Calculated properties

arsenic dangling bond with two Ga neighbours and one Al neighbour plus an added F atom, near an Al2O3/GaAs(001) (As-terminated) interface, 1.0 Å into the GaAs from interface 2, the lower As-terminated (001) face of GaAs against Al2O3 / HSE06 (remark: one site in one model; a lower structure may be missing; the passivant also bonds to other atoms; the passivant doesn't stay bonded at the defect; includes a wider rearrangement of the stack; the defect moves or rebonds away from this site; this method missed its lab check) / transition level above valence band of GaAs (0/-1) 0.02 eV
amorphous In-Ga-Zn oxide (In:Ga:Zn = 1:3:6), O atom (bonded to 4 Zn; 2.89 Å from the defect) at an O vacancy holding one H (charge +1; as H on metal; the missing O was bonded to 1 In, 1 Ga and 2 Zn; nearest metals Zn at 1.9 Å, Zn at 2.0 Å, Ga at 2.4 Å, In at 2.4 Å and Zn at 2.9 Å) / r2SCAN (remark: not checked against measurements; a learned potential made the glass; without the cell's charged background, about 0.2 eV higher per unit of positive charge; with the core hole its sign may differ) / initial-state O 1s binding-energy shift (relative to its element's mean in the defect-free film) 0.34 eV / initial-state O 1s binding-energy shift (relative to the same atom without the defect) 0.07 eV
the intermediate in the aqueous cleavage of the Ge-Si bond of GeH(SiH3)(OH)-SiH3 (a cluster model of SiGe) by OH⁻ with N(CH3)4⁺, 3 further explicit waters, etchant at 1 mol/L, its parts already together, direct path with no adduct; at this point: with the bond broken and a new group on the center / B3LYP-D4/C-PCM / Ge-Si distance (bond to the leaving group) 4.289 Å
aqueous-phase [HfF4(H2O)4], dodecahedral, singlet / ωB97M-V/SMD//B3LYP-D4 with no outer waters / Wiberg bond order from Hf to F 0.61 / lowest Wiberg bond order from Hf to water 0.27 / highest Wiberg bond order from Hf to water 0.28
substrate-free Hf0.5Zr0.5O2 film 8 cation layers thick, cut parallel to the (101) plane of the tetragonal P42/nmc crystal, indexed on a 3.6 × 3.6 × 5.2 Å cell, Hf and Zr in alternate planes, with 4 × (O replaced by 2 F) on each face per 45 Å² cell / r2SCAN+rVV10 (remark: not checked against measurements; it may have no barrier to the lower form; only metastable) / surface stress along the cell's 7.16 Å edge (positive if tensile) -1.43 N/m / surface stress perpendicular to the cell's 7.16 Å edge (positive if tensile) -0.34 N/m / magnitude of the shear surface stress along the cell's 7.16 Å edge 0.16 N/m
diamond-cubic Ge in Fd-3m, Si on Ge's site next to interstitial H, in its lowest form at each charge / HSE06 / transition level above the valence band top at a hydrostatic volume change of -1.5% (+1/-1) 0.259 eV / transition level above the valence band top at a hydrostatic volume change of +1.5% (+1/-1) 0.320 eV / transition level above the valence band top at -2% biaxial strain in the (001) plane in the most favourable orientation (+1/-1) 0.132 eV / transition level above the valence band top at +2% biaxial strain in the (001) plane in the most favourable orientation (+1/-1) 0.161 eV / transition level above the valence band top at -1% strain under uniaxial stress along [110] in the most favourable orientation (+1/-1) 0.214 eV / transition level above the valence band top at +1% strain under uniaxial stress along [110] in the most favourable orientation (+1/-1) 0.265 eV
gaseous InH2(NMe2), name: (dimethylamido)dihydridoindium / binary-encounter-Bethe (BEB) theory on Hartree-Fock orbitals with an ωB97M-V threshold (remark: this method missed its lab check) / peak total electron-impact ionization cross section 12.9 Å²
hydroxylated α-Al2O3(0001), with 15.3 bridging OH per nm², band of the bend of OH bonded to two Al (the 2nd highest in wavenumber of 3 such; one mode per cell) at the reacting site after the step O-H* + (O)2HfCl2* → (O)3HfCl* + HCl (earlier: HfCl4 binds at O-H and loses Cl as HCl, then the grafted group loses Cl as HCl to another O-H), 1.4 nm² cell / rev-vdW-DF2 (remark: not checked against measurements; the product may have lower forms) / infrared intensity (per cell, field normal to the surface) 4.6 km/mol
ZnS in F-43m, Cd on Zn's site at the intrinsic stacking fault on (111), charge 0 / HSE06 on r2SCAN geometries (remark: not checked against measurements) / segregation energy (on the site nearest the fault plane, negative if bound) -0.016 eV
gas-phase dissociation Zr(NMe2)3(O2CH)⁺ → Zr(NMe2)3 + O2CH⁺ (rearranged) / ωB97M-V//ωB97X-D3(BJ) (remark: not checked against measurements) / dissociation energy at 0 K 6.35 eV
the reaction AlH(CH3)2* → AlH(CH3)* + CH3* on Al-terminated θ-CuAl2(001) precovered with 6.8 I per nm², 1.46 nm² cell / optB88-vdW//rev-vdW-DF2 (remark: the same calculation in rev-vdW-DF2 missed its lab check on clean surfaces' barriers; the surface itself rearranges; an adsorbed state may be short-lived) / activation barrier from the adsorbed reactant 1.00 eV
amorphous Ga-Zn oxide (Ga:Zn = 2:1), O atom (bonded to 3 Ga; 2.37 Å from the defect) at an O vacancy with one H 2.3 Å away (charge -1; as H on metal; the missing O was bonded to 2 Ga and 1 Zn; the metals nearest to the vacant site are Zn at 1.2 Å, Ga at 1.7 Å, Ga at 2.5 Å, Ga at 3.0 Å and Ga at 3.1 Å) / HSE06 on r2SCAN geometries (remark: such values missed their lab check; a learned potential made the glass; metals trap two of the electrons) / quadrupole coupling C_Q of ¹⁷O 6.34 MHz